First-principles data

| crystal | symmetry | case | method | remark | result |
|---|---|---|---|---|---|
| rhombohedral CuLiNb2Se6 | R3, No. 146 | - | M06-SX | - | computed bandgap 0.92 eV |
| monoclinic As2Au2Pd3Sn | Cm, No. 8 | - | mBEEF | doubtful: it includes the strain energy of another functional's geometry | E_mix (ref. Au5SnAs2 and Pd5SnAs2, both Immm) 0.959 meV atom⁻¹ |
| Au6Zn8Sn | R-3 | Ga substituting for Zn (6-fold site), 1 in 16 | HSE | doubtful | D(E) averaged from about 0.4 eV below to about 0.4 eV above EF 0.208 states/eV per atom |
| 2H-Ag | - | Li_Ag, x_Li = 4.17% | r2SCAN+SOC | doubtful | D(E) averaged from about 0.4 eV below to about 0.4 eV above EF 0.231 states/eV per atom |
| Zr5Se4 | I4/m | (001) surface, 5.4 Å film | GGA-PBEsol | - | computed bandgap 0.00 eV |
| triclinic AsNiTi2 | P-1, No. 2 | P_As, sublattice concentration 1/8 | DFT-LDA | doubtful: it includes the strain energy of another functional's geometry | ΔE_sub -0.91 eV |
| Y2IrPd3Ga4 | P-4m2 | Zn substituting for Ga (site 2 of 3), 1 in 12 | PET-MAD-S 1.6 (machine-learned potential) | - | ΔE_sub 0.31 eV |
| hexagonal Cr3Mo3P4Zr | P-6m2, No. 187 | - | r²SCAN | doubtful | formation enthalpy -0.58 eV atom⁻¹ |
| orthorhombic CoZr4 (010) | Ibam, No. 72 | 6.3 Å thick | EAM (force field) | - | surface energy γ 1.40 J/m^2 |
| monoclinic CoTa5 (100) | C2/m, No. 12 | 9.6 Å thick | GGA-PBEsol | - | D(E) averaged from about 0.2 eV below to about 0.2 eV above EF 1.216 states/eV per atom; spin polarization near the Fermi level 7.65 %; largest atomic spin magnetic moment 0.607 Bohr magnetons |
| AlC2Hf3 MAX phase | - | neutral V_Hf (6-fold site), 36-atom supercell, elemental reference states | HSE | doubtful: it includes the strain energy of another functional's geometry | defect formation energy 8.12 eV |
| monoclinic Ge3Ti4V | C2/c, No. 15 | Mn_V, sublattice concentration 1/4 | r2SCAN+rVV10 | - | ΔE_sub 0.73 eV |
| tetragonal Ge2TaTi2 | P4/mbm, No. 127 | - | GGA-PBEsol | without LO-TO splitting | highest Γ-point phonon frequency 336 cm-1 |
| BeZn4Te5 | R3m | Bi substituting for Zn (site 3 of 4), 1 in 16 | SevenNet-l3i5 (machine-learned potential) | - | ΔE_sub 1.27 eV |
| monoclinic Li8O16Se3Te | P2, No. 3 | neutral V_Li (site 5 of 5), periodic cell with 28 atoms | HSE | doubtful: the cell, or its vacuum, may be too small for this result | computed maximum bandgap in the neighbourhood of the Fermi energy 2.795 eV; computed HOMO-LUMO gap 2.795 eV; largest atomic spin magnetic moment 0.444 Bohr magnetons |
| cubic ordered Ta0.5Nb0.5W (110) | Fm-3m, No. 225 | 9.1 Å thick | HISS | - | vacuum work function 5.00 eV |
| AlB2N3 | - | sheet | GGA-PBEsol | - | computed maximum bandgap in the neighbourhood of the Fermi energy 3.887 eV; computed HOMO-LUMO gap 3.887 eV |
| tetragonal Ba3CrO5 | I4/mcm, No. 140 | neutral V_Cr, periodic cell with 36 atoms | HSE | doubtful | computed maximum bandgap in the neighbourhood of the Fermi energy 0.759 eV |
| rhombohedral Au6Ba2GaZn (10-10) | R-3m, No. 166 | 7.9 Å thick | r²SCAN | - | D(E) averaged from about 0.2 eV below to about 0.2 eV above EF 0.363 states/eV per atom |
| orthorhombic ordered AlP0.5As0.5 (100) | Pmn2_1, No. 31 | 9.8 Å thick | DFT-LDA | - | computed bandgap 1.66 eV |
| tetragonal Pt14RhW | P4/mmm, No. 123 | neutral V_Pt (site 4 of 5), 32-atom supercell, elemental reference states | r2SCAN+SOC | doubtful: it includes the strain energy of another functional's geometry | defect formation energy 0.94 eV |
| LaFe2C2 | Fddd | (010) surface, 4.3 Å film | r²SCAN | - | D(E) averaged from about 0.2 eV below to about 0.2 eV above EF 0.731 states/eV per atom |
| tetragonal PTeU (100) | I4/mmm, No. 139 | 4.0 Å thick | GGA-PBEsol | - | magnetization M 0.79 μB per atom |
| rhombohedral Bi8Pd3Pt (0001) | R-3, No. 148 | 11.7 Å thick | HISS | - | vacuum work function 4.05 eV |
| hexagonal Ca5Ir3O12 | P-62m, No. 189 | - | HSE | - | mean atomic volume 12.1 Å³/atom |
| orthorhombic Co5Mn6Pt (001) | Immm, No. 71 | 12.1 Å thick | HISS | - | computed bandgap 0.00 eV |
| cubic NbRh3 | Pm-3m, No. 221 | Sb_Nb, x_Sb = 25% | vdW-DF3-opt1 | - | D(E) averaged from about 0.4 eV below to about 0.4 eV above EF 0.712 states/eV per atom |
| Ga2AlAs3 | P3m1 | neutral Ga vacancy (site 1 of 4), 36-atom cell | GGA-PBEsol | - | net spin magnetisation per cell 1 Bohr magnetons; largest atomic spin magnetic moment 0.099 Bohr magnetons |
| orthorhombic AlGa2LaPt (100) | Imm2, No. 44 | 17.0 Å thick | HSE | - | computed bandgap 0.00 eV |
| tetragonal GaIr2SiY (100) | P4/nmm, No. 129 | 8.1 Å thick | HSE | - | computed bandgap 0.00 eV |
| Mo2Cr | P-3m1 | Re substituting for Mo, 1 in 18 | GGA-PBEsol | doubtful | D(E) averaged from about 0.4 eV below to about 0.4 eV above EF 0.803 states/eV per atom |
| trigonal CoCuSn2 (10-10) | P-3m1, No. 164 | 3.4 Å thick | r²SCAN | - | D(E) averaged from about 0.2 eV below to about 0.2 eV above EF 0.548 states/eV per atom; spin polarization near the Fermi level 12.49 %; largest atomic spin magnetic moment 1.886 Bohr magnetons |